DFT results

formula & space group & system & experimental value & functional & remark & result \\
\hline
quartz (SiO2) & P3221, trigonal & phosphorus–oxygen complex (P_Si–O_i), charge state 0, total spin 1/2, approximate point group C2 & - & HSE & - & total spin population on the O atoms 1.02 electrons; total spin population on the P atoms -0.02 electrons; total spin population on the Si atoms 0.00 electrons \\
single gas-phase pair of neutral B and Tc atoms & - & lowest state found, referenced to the free atoms & - & scalar-relativistic Hartree-Fock & not checked against measurements & interatomic potential at 1.5 Å 1.406 eV \\
single gas-phase pair of neutral Mn and Tl atoms & - & lowest state found, referenced to the free atoms & - & scalar-relativistic r²SCAN & not checked against measurements & interatomic potential at 0.3 Å 11107.9 eV; interatomic potential at 0.35 Å 7347.2 eV; interatomic potential at 0.4 Å 5002.5 eV; interatomic potential at 0.45 Å 3529.9 eV; interatomic potential at 0.5 Å 2559.7 eV; interatomic potential at 0.6 Å 1391.5 eV \\
[Pb(H2O)6]²⁺(aq) + NH2OH(aq) ⇌ [Pb(NH2OH)(H2O)5]²⁺(aq) + H2O & - & ligand, in any protonation state: hydroxylamine & - & ωB97M-V/C-PCM//B3LYP-D4 with no outer waters & the same calculation in ωB97M-V/SMD missed its lab check & log₁₀ K_bind (25 °C) 3.1 \\
thermal ALD of IrAl on Al/Ir-terminated IrAl(110) using sequential pulses of Ir(acac)(CO)2, AlI3 and H2 & - & doses: 10 Pa for 2 s then 100 Pa for 10 s then 100 Pa for 10 s, with 5 s purges, acac: acetylacetonate & - & a mean-field microkinetic model on RPBE//rev-vdW-DF2 (worse than guessing on published processes) & this model missed its lab check; growth from the precursor alone may be false; the model has no sink for the precursor's carbon, so any that stays limits growth; self-limited growth & net Al gain per ALD cycle at a substrate temperature of 400 °C 2.4 atoms/nm²; net Ir gain per ALD cycle at a substrate temperature of 400 °C 2.4 atoms/nm² \\
low-density non-crystalline InGaZnO4 (mass density 5.24 g/cm³) & - & O atom (bonded to 2 In and 1 Ga; 3.48 Å from the defect) at interstitial H (charge -1; as a hydroxyl; nearest metals Ga at 2.5 Å, In at 2.6 Å, In at 2.9 Å, Ga at 2.9 Å and In at 3.0 Å) & - & HSE06 on r²SCAN geometries & such values missed their lab check; a learned potential made the glass; metals trap two of the electrons, and in HSE06 such forms are almost never as stable as charge +1; includes a lasting rearrangement of the glass & NQCC C_Q for ¹⁷O 5.78 MHz \\
aqueous cleavage of the Si-H bond of SiH(SiH3)2-H (a cluster model of silicon) by two HF & - & 3 additional explicit water molecules, 1 M preassociated etchant, associative pathway & - & LC-ωPBE-D3(BJ)/SMD//B3LYP-D4 & this method missed its lab check; the change with temperature is unreliable & log10 of the pseudo-first-order Eyring rate constant per bond in s⁻¹ at 80 °C and 1 mol/L preassociated etchant -2.7 \\
gas-phase dissociative ionization e⁻ + Ga(EtCp)Me2 → GaMe2⁺ + EtCp + 2 e⁻ & - & - & - & PBE0-D3(BJ)//ωB97X-D3(BJ) & not checked against measurements & reaction threshold energy from thermochemistry at 0 K 8.76 eV \\
Ag & Fm-3m, cubic & (111) surface, without surface reconstruction & work function = 4.6 eV (single crystal, (111) face, UPS secondary electron cutoff) & LDA on rescaled PBEsol geometries & not checked against measurements & work function Φ 4.9 eV \\
TaB & Cmcm & (100) top surface, current along [001], single crystal with fully diffuse surfaces & - & r²SCAN + a Boltzmann size-effect model & not checked against measurements; its bulk resistivity comes from a calculation that missed its lab check & line resistivity at 295 K (5 nm CD, aspect ratio 1) 33.7 micro-ohm cm; line resistivity at 295 K (10 nm CD, aspect ratio 1) 20.9 micro-ohm cm; line resistivity at 295 K (20 nm CD, aspect ratio 1) 14.3 micro-ohm cm \\
amorphous In-Ga-Zn oxide (In:Ga:Zn = 3:2:1) & - & O atom (bonded to 2 In and 1 Ga at 1.85 to 2.12 Å), defect-free, quenched sample 1 & - & HSE06 on r²SCAN geometries & such values missed their lab check; a learned potential made the glass & NQCC C_Q for ¹⁷O 5.51 MHz \\
Si(100)-(2×1):H with one H on each dimer atom & - & etch step H2O2(g) → H2O (near the surface, with no covalent bond to it) + O (on the site's own Si and its neighbour Si), with the surface's Si-Si parted (the first reaction of H2O2 near the Si-Si back bond of (*O)(*Si)(*SiH)SiH; O inserted in one of its back bonds), surface unit cell of 1.18 nm² & - & HSE06-D3(BJ)//r²SCAN+rVV10 & not checked against measurements & reactant adsorption energy before reaction (negative means binding) -0.30 eV; reaction energy relative to the separated reactants -5.65 eV \\
wurtzite AlN & P63mc, hexagonal & antimony-for-aluminum substitution (SbAl), defect charge +2, concentration 1e20 cm⁻³, carrier-phonon scattering not included & - & PBEsol (partly with r²SCAN force constants) + T-matrix and Boltzmann transport & the same calculation in r2SCAN missed its lab check on dopants that give free carriers & mode-averaged phonon scattering rate at 2 THz due solely to defect-induced mass disorder 2.4 ns⁻¹; mode-averaged phonon scattering rate at 3 THz due solely to defect-induced mass disorder 25 ns⁻¹; mode-averaged phonon scattering rate at 4 THz due solely to defect-induced mass disorder 240 ns⁻¹; mode-averaged phonon scattering rate at 6 THz due solely to defect-induced mass disorder 100 ns⁻¹; mode-averaged phonon scattering rate at 8 THz due solely to defect-induced mass disorder 65 ns⁻¹; mode-averaged phonon scattering rate at 12 THz due solely to defect-induced mass disorder 65 ns⁻¹ \\
amorphous Si3N4 with 4.3 NH2 and 4.3 NH per nm² & - & surface N atom (bonded to H and Si, and to C of the adsorbate; 0.4 Å below the adsorbate-free surface's top heavy atom) beside reacted CO (inserted into a surface Si-N bond), coverage 0.86 per nm² & - & HSE06 ΔSCF on r²SCAN+rVV10 geometries & its lab check passed, but had no case like this; one small patch, and a learned potential made the glass; the surface is metastable, as it has a lower form; other products may be lower & binding energy Eb of the nitrogen 1s level with respect to the vacuum level of the surface without adsorbates (calibrated to one measured line) 402.74 eV; N 1s binding energy shift relative to the substrate peak 1.67 eV \\
bare W(110) surface & - & reaction Mo(CO)6 → Mo(CO)6* (between the inhibitors) at a full inhibitor layer of isopropanol (bound by iPrOH → C3H7O* + ½ H2; 4.0 per nm²), A = 1.48 nm², P = 10 Pa & - & transition-state theory on optB88-vdW//r²SCAN+rVV10 & not checked against measurements; from a constrained structure, not a true saddle; the inhibitors move aside, over an unknown barrier; the top may be a constrained point on the way into the layer; with estimated vibrations & log10 of the net turnover frequency in s⁻¹ at 150 °C, neglecting competing reactions -13.2; log10 of the net turnover frequency in s⁻¹ at 250 °C, neglecting competing reactions -11.1; log10 of the net turnover frequency in s⁻¹ at 350 °C, neglecting competing reactions -9.6 \\
hexagonal wurtzite GaN & - & (0001) thin film, in-plane biaxial strain +2%, homogeneous ferroelectric switching along the path through the planar h-BN-like configuration & - & r²SCAN & the same calculation in r2SCAN+rVV10 missed its lab check; real films switch at far lower fields & homogeneous-switching coercive field from the path's steepest slope, forward 39.5 MV/cm; intrinsic Ec from the steepest slope of the path (backward) 39.5 MV/cm \\
the reaction Ir(cyclo[CCH2CH2CHCHCH2CH2CH])(Cp)* → Ir(Cp)* + cyclo[CCH2CH2CHCHCH2CH2CH]* on Ir(111) & - & - & - & r²SCAN+rVV10//rev-vdW-DF2 & this method puts whole depositions too far uphill & reaction energy at infinite separation of the adsorbed species 0.13 eV \\
NiSi2 & Fm-3m & Si on Ni's site paired with interstitial Ni, lowest such form found & - & PBEsol + dilute-defect thermodynamics with r²SCAN vibrations & not checked against measurements; which defect holds an off-stoichiometry is unsure & log10 of the equilibrium defect concentration per lattice site at 400 °C in the stoichiometric crystal -20.5; base-10 logarithm of the equilibrium number of defects per lattice site at 400 °C in off-stoichiometric material with 0.2 at.% excess nickel -21.5; base-10 logarithm of the equilibrium number of defects per lattice site at 400 °C in off-stoichiometric material with 0.2 at.% excess silicon -18.9 \\
amorphous oxide with a metal composition of In:Ga:Zn = 4:1:1 & - & Zn atom (bonded to 5 O; to 4 O without the defect; 2.64 Å from the defect) at interstitial H (charge -1; as a hydroxyl; nearest metals In at 2.5 Å, Zn at 2.6 Å, In at 2.7 Å, In at 2.7 Å and In at 3.0 Å) & - & r²SCAN & such values missed their lab check; a learned potential made the glass; it may ionize in a larger cell; metals trap two of the electrons, and in HSE06 such forms are almost never as stable as charge +1 & zinc-67 quadrupolar coupling C_Q -23.7 MHz; quadrupolar asymmetry 0.29 \\
Cl elimination from adsorbed cyclo[CH(SiCl2)CHCHCHCH] to adsorbed cyclo[CH(SiCl)CHCHCHCH] plus adsorbed Cl on the Si-terminated CoSi2(111) surface & - & - & - & optB88-vdW//rev-vdW-DF2 & not checked against measurements & reaction energy at infinite separation of the adsorbed species 0.08 eV \\
bare (010) surface of α-MoO3 & - & ligand transfer O* + SOCl2 → O-SOCl* + Cl*, which hands Cl to a top Mo atom (originally bonded to 6 O), surface unit cell of 1.29 nm² & - & r²SCAN+rVV10 & not checked against measurements; a lower path may exist; the slab may be too thin & activation energy from the adsorbed state 1.82 eV; transition-state energy relative to the separated reactants 1.53 eV; reverse activation barrier, Ea,rev 0.35 eV; max_(i<j) (Ej − Ei) along the reaction path 1.82 eV \\
wurtzite GaN with 16.7% Sc on the cation sublattice, the Sc atoms filling neighboring basal planes in turn & - & Ga40Sc8N48 cell at zero stress, most favorable ferroelectric switching path found without constraints in 48 formula units & - & HSE06 on r²SCAN+rVV10 geometries & - & theoretical VBM–CBM gap (at the transition state) 3.2 eV \\
MoI* → Mo* + I* on Si-precovered Mo(110) (14.3 Si/nm²) & - & 1.12 nm² surface supercell & - & harmonic transition-state theory on RPBE//rev-vdW-DF2 & the surface itself rearranges; the layer rearranges into a higher form than its reference, and a lower one may exist & log10(k_rev/s⁻¹) at 300 °C, per site at unit coverages 13.1 \\
gaseous SbEt2 & - & name: diethylantimony & - & binary-encounter-Bethe (BEB) theory on Hartree-Fock orbitals with an ωB97M-V threshold & not checked against measurements & maximum total electron-impact ionization cross section 16.1 Å²; electron energy at the ionization cross section maximum 66 eV \\